Calculated properties

Calculations on YScO3 in R-3c with r2SCAN yield an energy relative to the R-3 structure of 55.64 meV/atom.

Calculations on paraelectric LiNbO3 in R-3c with MACE-MPA-0 (machine-learned potential) yield an energy relative to the R-3 structure of 19.34 meV/atom.